DFT results

Crystal & Case & Functional & Remark & Bader charge of the reacting W atom at the transition state [e] & Bader charge of the reacting C atom at the transition state [e] & Bader charge of the reacting H atom at the transition state [e] \\
\hline
W(110) (clean surface) & reaction Si(OH)(OtBu)3 → C12H27O4Si* + H* (by C-H scission; Si(OH)(OtBu)3 = tris(tert-butoxy)(hydroxy)silane), slab cell with a surface area of 1.13 nm² & r2SCAN+rVV10 & crowded by its periodic images & 0.24 & -0.24 & -0.14 \\